Compound & Space group & Case & Method & Remark & Result \\
\hline
monoclinic Sr2LuSbO6 & C2/m & - & r2SCAN0 & - & calculated minimum direct band gap 6.819 eV \\
trigonal In6NP4As & P3m1 & at 1 GPa & r2SCAN50 & - & calculated minimum direct band gap 1.982 eV \\
cubic AlVO4 & F-43m & -1% biaxial strain in the (001) plane & PBEsol & - & atomic volume 21.1 Å3/atom \\
CsSrH2F & P4/mmm & - & optB88-vdW & - & atomic volume 22.3 Å3/atom \\
orthorhombic NbTi2MoB4 & Amm2 & on the lattice of NbW2MoB4 & PBEsol & - & mean density of states in a window of roughly ±0.2 eV centred on EF 0.301 states/eV per atom \\
rhombohedral Ti2CS & R3m & on the lattice of Hf2CS & r²SCAN & - & nearest-neighbor distance averaged over all atoms 2.353 angstrom; Ti-site bond length averaged over the 3 nearest neighbours 2.259 angstrom \\
monoclinic ordered Co4Sn0.5Ge0.5 & C2/m & - & MACE-MPA-0 (machine-learned potential) & without LO-TO splitting & highest Γ-point phonon frequency 240 cm-1 \\
trigonal MgLaCuP2 & P3m1 & -0.8% biaxial strain in the (11-20) plane & r2SCANh+SOC & - & calculated minimum direct band gap 1.918 eV; energy difference ΔE with respect to the unstrained lattice 1.376 meV per atom; mean biaxial stress (tension positive) -1.359 GPa \\
hexagonal CdTe & - & at 4 GPa & HSE06 & - & lowest zone-center optical phonon frequency (negative if imaginary) 22.96 cm-1 \\
trigonal KYTe2 & P-3m1 & - & PET-OMat-S (machine-learned potential) & - & compression modulus 27 GPa \\
Ta3MoW2B6 & C2 & - & PBEsol & - & longitudinal wave velocity of the polycrystalline aggregate 6.596 km s⁻¹; transverse sound velocity vt of the polycrystalline aggregate 3.887 km s⁻¹; elastic-constant Debye temperature TD 583.0 K \\
cubic Sr4PoS3 & Pm-3m & - & r²SCAN & - & atomic volume 31.0 Å3/atom \\
orthorhombic Rb2Au2SeS & Amm2 & - & PBEsol & - & Γ-point frequency of the computational cell's topmost phonon branch 328.8 cm-1; energy of mixing ΔE_mix (reference states: RbAuS and RbAuSe, both in space group Cmcm) 1.895 meV per atom \\
tetragonal Mg2Y & I4/mmm & - & PBEsol & - & compression modulus 40 GPa \\
orthorhombic Zn4Si & Cmmm & - & r2SCAN+SOC & - & mean density of states in a window of roughly ±0.2 eV centred on EF 0.278 states/eV per atom \\
BaHBrCl & Pm & +1% biaxial strain in the (001) plane & r²SCAN & - & static k value 8.4 \\
orthorhombic V2Cu & Fmmm & - & r2SCAN+SOC & without LO-TO splitting & highest Γ-point phonon frequency 310 cm-1 \\
tetragonal MgZn2SSe2 & I-4m2 & +1% biaxial strain in the (100) plane & PBEsol & without LO-TO splitting & highest Γ-point phonon frequency 335 cm-1 \\
hexagonal SnFe3Ge2 & P6/mmm & - & PBEsol & - & calculated energy band gap 0.00 eV \\
tetragonal BaAgGa3 & I4mm & - & BLYP & - & mean density of states in a window of roughly ±0.2 eV centred on EF 0.476 states/eV per atom \\
monoclinic LuAsS2 & Cm & - & PBEsol & - & harmonic mean of the directional hole effective masses 0.913 m0; polycrystalline shear modulus in the Voigt-Reuss-Hill approximation 15.74 GPa; aggregate Young's modulus Y (VRH) 41.27 GPa; Hill-averaged Poisson ratio 0.311; longitudinal wave velocity of the polycrystalline aggregate 3.303 km s⁻¹ \\
cubic Ti2NbIn & Fm-3m & - & r2SCAN+D3(BJ) & - & formation enthalpy -0.17 eV atom⁻¹ \\
orthorhombic BaGa2Se2Te2 & Cccm & - & vdW-DF3-opt1 & - & harmonic mean of the directional hole effective masses 0.648 m0 \\
hexagonal SrHOI & P6_3mc & - & PBEsol & - & compression modulus 34 GPa \\